When H + Al(C₂H₅)₃ → H₂ + Al(CH₃CH)(C₂H₅)₂ (abstraction, gas phase) is calculated with PW6B95-D3(BJ)//ωB97X-D3(BJ) (remark: the same calculation in ωB97M-V missed its lab check on activation energies), the activation enthalpy at 298 K (from separated reactants, doublet path) is 7.5 kJ/mol. We ran r2SCAN-D4//ωB97X-D3(BJ) on the gas-phase reaction Mo(N(CH3)2)4 + Si(OH)(NH2)3 → Mo(OSi(NH2)3)(N(CH3)2)3 + HN(CH3)2 (second reactant: a molecular model of a silanol on nitride; surface modeled: silicon nitride) (remark: not checked against measurements) and found that its activation enthalpy at 298 K (from separated reactants, singlet path) is -16.4 kJ/mol. We ran ωB97M-V//ωB97X-D3(BJ) on the gas-phase protolysis MoO2(acac)2 + HCl → MoO2(acac)Cl + Hacac (Hacac: acetylacetone (enol), acac: acetylacetonate) (remark: this method missed its lab check on activation energies) and found that its activation enthalpy at 298 K (from separated reactants, singlet path) is 36.5 kJ/mol. We ran r2SCAN-D4//ωB97X-D3(BJ) on the metathesis reaction BBr₃ + SiH₂I₂ → BBr₂I + SiH₂BrI in the gas phase (remark: not checked against measurements) and found that its activation enthalpy at 298 K (from separated reactants, singlet path) is 109.0 kJ/mol. When the gas-phase abstraction Ir(acac)(cod) + CH3 → Ir(cyclo[CH2CH2CHCHCH2CHCHCH])(acac) + CH4 (acac: acetylacetonate, cod: 1,5-cyclooctadiene) is calculated with PBE0-D3(BJ)//ωB97X-D3(BJ) (remark: the same calculation in ωB97M-V missed its lab check on activation energies), the activation enthalpy at 298 K (from separated reactants, doublet path) is 19.5 kJ/mol. We ran PW6B95-D3(BJ)//ωB97X-D3(BJ) on the gas-phase protolysis Rh(EtCp)(cod) + N2H4 → Rh(NH2NH)(cod) + EtCpH (EtCpH: 1-ethylcyclopentadiene, cod: 1,5-cyclooctadiene) (remark: the same calculation in ωB97M-V missed its lab check on activation energies; the saddle lies below the separated products) and found that its activation enthalpy at 298 K (from separated reactants, singlet path) is 129.9 kJ/mol. When the gas-phase reaction AlH(CH₃)₂ + CH₃SH → AlH(CH₃S)(CH₃) + CH₄ is calculated with CCSD(T)//ωB97X-D3(BJ) (remark: the same calculation in ωB97M-V missed its lab check on activation energies), the activation enthalpy at 298 K (from separated reactants, singlet path) is 17.5 kJ/mol. We ran CCSD(T)//ωB97X-D3(BJ) on the gas-phase oxidative addition RhCp(CO) + H2S → RhHCp(SH)(CO) (remark: the same calculation in ωB97M-V missed its lab check on activation energies; its basis overbinds saddles with such heavy atoms, so the barrier is probably too low) and found that its activation enthalpy at 298 K (from separated reactants, singlet path) is -104.7 kJ/mol. When the gas-phase reaction Ta(CH₃)₃(OH)Cl + H₂O → Ta(CH₃)₃(OH)₂ + HCl is calculated with ωB97M-V//ωB97X-D3(BJ) (remark: this method missed its lab check on activation energies), the activation enthalpy at 298 K (from separated reactants, singlet path) is 28.4 kJ/mol. We ran PBE0-D3(BJ)//ωB97X-D3(BJ) on the gas-phase protolysis WHCl5 + H2 → WH2Cl4 + HCl (remark: the same calculation in ωB97M-V missed its lab check on activation energies; a lower saddle may exist) and found that its activation enthalpy at 298 K (from separated reactants, singlet path) is 77.1 kJ/mol. We ran r2SCAN-D4//ωB97X-D3(BJ) on the gas-phase insertion MoCp2Cl2 + SiH2 → Mo(SiH2Cl)Cp2Cl (remark: the same calculation in ωB97M-V missed its lab check on activation energies; spin-contaminated) and found that its activation enthalpy at 298 K (from separated reactants, singlet path) is -61.4 kJ/mol. When the gas-phase ligand-exchange reaction Al(N(CH₃)₂)3 + Si₂H₆ → AlH(N(CH₃)₂)2 + CH₃N(CH₃)SiH₂SiH₃ is calculated with PW6B95-D3(BJ)//ωB97X-D3(BJ) (remark: not checked against measurements; the saddle lies below the separated products), the activation enthalpy at 298 K (from separated reactants, singlet path) is 7.0 kJ/mol.